First-principles data

compound	system	method	remark	result
bare TiN(100) slab	bis(ethylcyclopentadienyl)ruthenium adsorbed on a full inhibitor layer of HCOOH (bound by HCOOH → CHO2* + ½ H2; 5.6 per nm²), less one molecule per cell,, 1.78 nm² cell	r2SCAN+rVV10	-	shortest distance from the molecule's H to the surface's Ti 2.59 Å; height of the precursor's Ru above the undisturbed layer's top heavy atom 2.5 Å; net Bader charge of the adsorbed molecule 0.05 e
amorphous TiO2 with 4.1 OH per nm²	H2 adsorbed on a full inhibitor layer of butanethiol (bound by BuSH + OH* → C4H9S* + H2O; 2.7 per nm²), 1.46 nm² cell	r2SCAN+rVV10	one patch of a glass that a learned potential made	shortest distance from the molecule's H to the surface's Ti 3.47 Å; net Bader charge of the adsorbed molecule -0.01 e